Simulation summary

GaRbBrCl2 (P1, triclinic) / DFT (LDA) (remark: doubtful: it includes the strain energy of another functional's geometry) / E_mix (ref. RbGaCl3 and RbGaBr3, both C2/m): 0.808 meV/atom